First-principles data

We ran transition-state theory on r²SCAN+rVV10 on the reaction RuCp2 → C10H9Ru* + H* (by C-H scission; RuCp2 = bis(cyclopentadienyl)ruthenium) at a full inhibitor layer of ethanol (bound by EtOH → C2H5O* + ½ H2; 5.7 per nm²) on bare Ru(0001) slab (surface cell area 1.57 nm², p = 10 Pa) (remark: not checked against measurements; an unconfirmed saddle; assumes that the H is carried off; the inhibitors move aside, over an unknown barrier; with estimated vibrations) and found that its log10(net TOF / s⁻¹) at 150 °C, without competing reactions is -4.5, its log10(net TOF / s⁻¹) at 250 °C, without competing reactions is -3.7 and its log10(net TOF / s⁻¹) at 350 °C, without competing reactions is -3.1. When a complex of a carbon-for-oxygen substitution and a nitrogen-for-oxygen substitution in monoclinic HfO2 (P2_1/c) (charge +2, spin 1/2, on the O site with 3 Hf at a mean 2.08 Å and the O site with 3 Hf at a mean 2.08 Å, about C1 symmetry, nucleus: O with 4 Hf at 2.11 to 2.32 Å, 3.52 Å from the atom with the most spin) is calculated with HSE06, the isotropic hyperfine parameter a for ¹⁷O is -6.21 MHz, the ¹⁷O anisotropic hfi parameter (A∥ − a)/2 is -1.67 MHz, the e²qQ/h for ¹⁷O is -0.60 MHz, the quadrupolar asymmetry parameter η_Q is 0.48, the site spin magnetisation (Voronoi-cell integration) is 0.011 electrons and the s contribution to the site's PAW-sphere spin magnetisation is 0.001 electrons. When the gas-phase electron-impact dissociative ionization e + CF3OCHF2 → CF3OCF2⁺ + H + 2e (parent molecule: difluoromethyl trifluoromethyl ether) is calculated with PBE0-D3(BJ)//ωB97X-D3(BJ), the minimum energy thermochemically required for the reaction at 0 K is 12.40 eV. When initially clean rutile TiO2(110) with 5.2 adsorbed HBr molecules per nm² (cell area 1.15 nm²) is calculated with r²SCAN+rVV10 (remark: from a provisional projection; sensitive to the slab's thickness), the initial mean ICOHP of intact O–Ti backbonds, surface O later bonded to 1 added H is -6.06 eV and the back-bond strength as mean ICOHP after modification, intact O–Ti bonds of surface O bonded to 1 added H is -3.71 eV. We ran B2GP-PLYP-D3(BJ)//ωB97X-D3(BJ) on the gas-phase dissociative electron attachment e⁻ + ZrCl3(OEt) → ZrCl3⁻ + OEt (remark: not checked against measurements; a ground state's spin is unsure; spin-contaminated; a structure keeps a stray imaginary mode) and found that its minimum energy thermochemically required for the reaction at 0 K is 3.84 eV. We ran ωB97M-V//ωB97X-D3(BJ) on gaseous GaH(OEt) (name: ethoxohydridogallium) and found that its Ga 4p component of the MO hosting the attached electron after geometry relaxation of the anion is 45 %, its Ga 4s component of the MO hosting the attached electron after geometry relaxation of the anion is 28 %, its H 1s component of the MO hosting the attached electron after geometry relaxation of the anion is 20 % and its root-mean-square orbital radius r_rms of the excess electron (relaxed anion) is 2.0 Å. When the etch step (*N)2(*NH)Si(OH) + HF(g) → (*N)2SiF(OH)···*NH2 (HF adding across the Si-N back bond (to *NH)) on (0001) surface of β-Si3N4 terminated by OH (6.0 nm⁻²) and NH (6.0 nm⁻²) (in-plane cell area of 1.50 nm²) is calculated with HSE06-D3(BJ)//r²SCAN+rVV10 with a CCSD(T) cluster correction (remark: not checked against measurements; the surface is metastable, as it has a lower form), the adsorption energy ΔE_ads of the unreacted species (more negative = more strongly bound) is -0.46 eV and the ΔE_rxn from isolated reactants to product is 0.52 eV. We ran r²SCAN on CuLuSi (P6_3/mmc) (crystal structure from r2SCAN) and found that its Sharvin conductance per unit area through the (0001) plane is 0.238 ×10¹⁵ S/m², its Sharvin conductance per unit area through the (10-10) plane is 0.336 ×10¹⁵ S/m², its Sharvin conductance per unit area through the (11-20) plane is 0.343 ×10¹⁵ S/m² and its Sharvin conductance per unit area through the (10-11) plane is 0.327 ×10¹⁵ S/m². When a Ga atom (bonded to 4 O; to 5 O without the defect; 2.30 Å from the defect) at an O vacancy holding one H (charge +1; as H on metal; the missing O was bonded to 3 Ga; nearest metals Ga at 1.9 Å, Ga at 2.1 Å, Ga at 2.3 Å, In at 3.0 Å and Ga at 3.4 Å) in a-InGaO (In:Ga = 1:5) is calculated with r²SCAN (remark: not checked against measurements; a learned potential made the glass; without the cell's charged background, about 0.2 eV higher per unit of positive charge; with the core hole its sign may differ), the Ga 1s BE shift (initial state only) vs. mean Ga BE of the defect-free film is 1.00 eV and the Ga 1s binding energy shift in the initial-state approximation, relative to the same atom without the defect is 0.53 eV. When a complex of an yttrium-for-zirconium substitution and hydrogen at an interstitial site in ordered Hf0.5Zr0.5O2 (Pc) (polar orthorhombic phase, Hf and Zr in alternate (001) planes, charge 0, C1 symmetry, local vibrational mode: the 2nd highest of 3, a bend or wag of H across its bond to O) is calculated with RPBE at r²SCAN's lattice, the harmonic frequency ω is 938 cm-1. We ran r²SCAN on Mg substituting for In at the (111) coherent twin boundary in InAs (F-43m) (twinned by rotation, not reflection, net charge -1) (remark: not checked against measurements) and found that its dopant segregation energy at the site closest to the fault plane, taken from the side of the polar fault with the lower dopant energy, negative values meaning segregation is favored is -0.004 eV. When dissociative electron attachment to gas-phase WBr2 yielding WBr⁻ + Br is calculated with CCSD(T)//ωB97X-D3(BJ) (remark: not checked against measurements; includes a large, rough spin-orbit shift; a ground state's spin is unsure), the minimum energy thermochemically required for the reaction at 0 K is 2.13 eV. When one N atom replacing one O atom in amorphous In-Ga-Zn oxide (In:Ga:Zn atomic ratio 2:1:1) is calculated with r²SCAN (remark: a learned potential made the glass; not checked against measurements, and a related check on crystals missed; a single hole may be bound too weakly), the standard deviation over sites of the effective correlation energy U is 0.52 eV. We ran r²SCAN+rVV10 on the etch step (*Si)2(*SiBr)SiBr + HF(g) → (*Si)2(*SiBr)SiF + HBr(g) (HF replacing Br) on (2×1)-reconstructed Si(100) surface with each dimer atom capped by a single Br (in-plane cell area of 1.18 nm²) (remark: its k-points omit Γ, so the gap may be too wide) and found that its lowest unoccupied energy level of the slab relative to vacuum after the reaction step and removal of any gaseous product is -4.55 eV. We ran r²SCAN ΔSCF on a complex of a carbon-for-aluminum substitution and a magnesium-for-aluminum substitution in alpha-Al2O3 (charge 0, atom: C with 3 O at 1.28 to 1.32 Å, part of the defect) (remark: such values missed their lab check) and found that its C 1s BE shift due to initial-state effects, relative to the C-on-Al defect at q = +1 is -0.49 eV. We ran PBEsol on TaCoSi (Pnma) (r2SCAN structure, axes b < a < c) and found that its Sharvin conductance per unit area through the (111) plane is 0.146 ×10¹⁵ S/m².